N on O's site in amorphous InGaZnO4 (cooled at 3 K/ps), at an O site originally bonded to In at 2.06 Å, In at 2.09 Å, In at 2.10 Å by HSE06 (remark: a learned potential made the glass; not checked against measurements, and a related check on crystals missed; a single hole may be bound too weakly; one site in one model) => Ec − ε(+/0) 1.19 eV, Ec − ε(0/-) 0.40 eV, ε(+/0) − Ev 1.45 eV, ε(0/-) − Ev 2.24 eV